Computed values

PBEsol+D3(BJ) run on BeS (space group P-3m1) (remark: without LO-TO splitting) finished: highest-frequency Γ mode without LO–TO splitting = 611 cm⁻¹
LDA run on V2Pb (space group I4/mmm), on the lattice of Ta2Pb finished: lowest ω_opt(Γ) (< 0 if imaginary) = 96.73 cm⁻¹
evGW0@r²SCAN run on rhombohedral Al4C3, +3% uniaxial strain along [11-20] finished: calculated bandgap = 1.7 eV [measured: unstrained Al4C3 (R-3m): band gap 3.0 eV (approximate value)]
HSE06 run on KAgN2S6 (space group R3m) (remark: doubtful: it includes the strain energy of another functional's geometry) finished: formation energy referenced to the R3m phases of KNS3 and AgNS3 = 20.42 meV/atom
LDA run on Cu2HgSiSe2Te2 (space group C2) (remark: doubtful: differences from other cells or methods may come from unequal k-meshes, smearings or other settings; without LO-TO splitting) finished: highest-frequency Γ mode without LO–TO splitting = 384 cm⁻¹
optB88-vdW run on NiAgGaAl (space group F-43m) finished: formation energy = -0.1 eV/atom
r²SCAN+D3(BJ) run on V2Te (space group P4/nmm), on the lattice of Ta2Te finished: DOS near EF (about ±0.2 eV) = 0.785 states/eV per atom
WC run on Fr2CaZnI6 (space group P-3m1) finished: calculated direct gap Eg,dir = 2.039 eV
PET-OMat-S (machine-learned potential) run on GaAl3P3Sb (space group Cm), -3% uniaxial strain along [010], other dimensions held finished: strain energy = 8.097 meV/atom, uniaxial stress (tension positive) = -3.713 GPa
PET-OMat-S (machine-learned potential) run on LuAgSeTe (space group R-3m) finished: average volume per atom = 27 Å^3/atom
LDA run on ZnMg (space group R-3m) finished: DOS near EF (about ±0.2 eV) = 0.404 states/eV per atom
LDA run on TiTe2 (space group P63mc), +3% biaxial strain in the (0001) plane finished: DOS near EF (about ±0.2 eV) = 0.516 states/eV per atom, strain energy = 13.94 meV/atom, average in-plane normal stress (+ tensile, − compressive) = 2.751 GPa
r²SCAN+rVV10 run on MnNb2Rh3 (space group P4/mmm) (remark: not the ground state) finished: magnetic moment = 0.7 Bohr magnetons per atom
HSE06 run on LaCuBi2 (space group P4/nmm) finished: arithmetic mean of the Voigt and Reuss shear moduli = 29.28 GPa, modulus of elasticity (Hill average) = 75.77 GPa, elastic stiffness c11 = 107.4 GPa, elastic stiffness c12 = 37.33 GPa, elastic stiffness c13 = 49.65 GPa, elastic stiffness c33 = 70.17 GPa
PET-MAD-S 1.6 (machine-learned potential) run on SrSbS2Cl (space group C2/m) finished: formation energy = -1.5 eV/atom
TM run on LiPt2Au9 (space group P-3m1) finished: DOS near EF (about ±0.4 eV) = 0.336 states/eV per atom